monoclinic HfO2 (space group P21/c), Zr on Hf's site next to interstitial Cu, charge +2, spin 1/2, about C1 symmetry, nucleus: Cu with 4 O at 1.90 to 1.91 Å and 2 Hf at 2.55 Å, part of the defect and with the most spin / r2SCAN on HSE06 geometries (remark: transition-metal guests' couplings missed their lab check; much of the isotropic part may be the PAW potential's error; the orbital term is left out, and may be large) / isotropic ⁶³Cu hyperfine coupling a -353 MHz